DFT results

Task: estimate the MACE-MPA-0+D3(BJ) (machine-learned potential) result for monoclinic Mg2Ge3O8 (C2/m).
Answer: Voigt–Reuss–Hill shear modulus 53.63 GPa, isotropic Young's modulus in the Voigt–Reuss–Hill (VRH) scheme 143.0 GPa, Poisson's ratio ν_H in the Hill approximation 0.333, polycrystalline longitudinal sound velocity 6.677 km/s, polycrystalline transverse sound velocity 3.343 km/s and Debye temperature (elastic) 509.8 K

Q: What does DFT-PBE give for the (010) surface of TaIrSi2 (Pmn21) (11.2 Å film)?
A: The mean nearest-neighbour distance is 2.503 angstrom, the geometric slab thickness excluding atomic radii is 9.955 angstrom and the shortest interatomic distance is 2.418 angstrom.

Task: estimate the rSCAN result for the (010) surface of Li2HfO3 (C2/c) (8.9 Å film) (remark: doubtful: it includes the strain energy of another functional's geometry).
Answer: surface formation energy 2.8 J m⁻²

Q: What does HSE06@PBE give for tetragonal Pb4Al2TaNbO12 (I4/mmm)?
A: The theoretical E_gap is 2.6 eV.

Task: estimate the MACE-MPA-0 (machine-learned potential) result for neutral S_Pb in rocksalt PbS (32-atom simulation cell, Pb-rich chemical potentials).
Answer: energy of formation 3.7 eV

Q: What does DFT (r2SCAN) give for Li_Pd in tetragonal ThPd2Si2 (I4/mmm) (on 1 of 10 sublattice sites)?
A: The lattice parameter a is 4.199 angstrom, the cell length c is 10.10 angstrom, the mean dopant–neighbour distance over the 4 closest atoms is 2.518 angstrom and the per-atom volume change ΔV/V_0 is -0.139 %.

Task: estimate the PBE+D3(BJ) result for As_S (site 2 of 4) in trigonal NbMoS4 (P-3m1) (4.17% As doping).
Answer: density of states N(E) averaged over approximately E_F ± 0.4 eV 0.389 states/eV per atom

Q: What does DFT-PBE give for cubic Zr3ScN4 (Pm-3m)?
A: The theoretical E_gap is 0.0 eV.

Task: estimate the DFT-PBEsol result for rhombohedral C (R-3m) (+0.5% biaxial strain in the (111) plane).
Answer: theoretical largest eigenvalue gap in the neighborhood of the Fermi level 3.996 eV and theoretical E_gap (HOMO-LUMO) 3.996 eV
In the lab, unstrained C (diamond, Fd-3m) shows a band gap of 5.33 eV.

Q: What does optB88-vdW give for the (001) face of monoclinic ordered Hf0.5Ti0.5O2 (C2/m) (19.5 Å thick film) (remark: doubtful: it includes the strain energy of another functional's geometry)?
A: The surface formation energy is 1.4 J m⁻².

Task: estimate the DFT-PBEsol result for neutral V_Sb in rhombohedral Li6SbBi (R-3m) (in-plane biaxial strain of -0.5%, (0001) orientation (pseudocubic {111}), 32-atom simulation cell, elemental phases as reference).
Answer: energy of formation 3.4 eV

Task: estimate the DFT-PBEsol result for Pb_Zr in rhombohedral HfZrCN (R3m) (25% Pb doping).
Answer: density of states N(E) averaged over approximately E_F ± 0.4 eV 0.283 states/eV per atom

Q: What does DFT-PBEsol give for a neutral Ta vacancy in TiTaNbN3 (Pmm2) (24-atom cell, from the pure elements)?
A: The energy of formation is 3.0 eV.

Task: estimate the DFT-PBE result for the (110) surface of TiSnSe4 (Imma) (10.6 Å film).
Answer: surface formation energy 0.2 J m⁻²

Q: What does PW91 give for the (100) face of tetragonal Y3Au2 (P4/mbm) (8.0 Å thick film) (remark: doubtful: it includes the strain energy of another functional's geometry)?
A: The surface formation energy is 1.2 J m⁻².

Task: estimate the DFT-PBE result for a (11-20)-oriented slab of ordered GaP0.5Sb0.5 (~8 Å thick, outermost Sb replaced by Bi).
Answer: electron affinity 3.7 eV

Task: estimate the mBJ result for monoclinic ZnCdSi2O6 (Cm) (remark: doubtful).
Answer: directionally averaged hole effective mass (harmonic mean) 1.313 mₑ

Q: What does PET-OMat-S+D3(BJ) (machine-learned potential) give for Zn_Au in P-AuBr (-1.6% biaxial strain in the (001) plane, 1/16 doping)?
A: The energy of substitution is -0.5 eV.

Task: estimate the DFT-PBE result for the (010) face of orthorhombic SnSi2 (Imm2) (12.4 Å film with H-terminated surfaces).
Answer: ionization potential (IP) 4.5 eV

Task: estimate the DFT-PBE result for neutral V_Y in rocksalt YN (32 atoms per supercell) (remark: doubtful: the moment doesn't fit the electron count, so bands are partly filled on this k-mesh).
Answer: total magnetic moment per cell 1.791 μB and maximum spin magnetic moment on a single atom 0.212 μB

Q: What does DFT-PBE give for the (101) face of tetragonal SrNi2As2 (I4/mmm) (7.7 Å thick film)?
A: The density of states N(E) averaged over approximately E_F ± 0.2 eV is 0.552 states/eV per atom.

Task: estimate the DFT-PBE result for In_Ni in cubic NiZrF6 (Fm-3m) (on 1 of 4 sublattice sites).
Answer: lattice parameter a 8.119 angstrom, mean dopant–neighbour distance over the 6 closest atoms 2.096 angstrom and per-atom volume change ΔV/V_0 1.572 %

Q: What does PBE+U give for neutral V_Mn in rhombohedral MnS (R-3m) (28 atoms per supercell) (remark: doubtful: the moment doesn't fit the electron count, so bands are partly filled on this k-mesh)?
A: The total magnetic moment per cell is 3.325 μB and the maximum spin magnetic moment on a single atom is 4.398 μB.

Q: What does DFT-PBE give for a neutral Zr interstitial in HfZrTi2O8 (Pmm2) (24-atom cell) (remark: doubtful)?
A: The total magnetic moment per cell is 0.125 μB and the maximum spin magnetic moment on a single atom is 0.043 μB.